Calculated properties

formula	space group	system	method	density of electronic states g(E) within roughly 0.2 eV on either side of the Fermi level [states/eV per atom]
Ni2GaBi	Pmc21	+2.4% uniaxial strain along [001]	r2SCAN+rVV10	0.330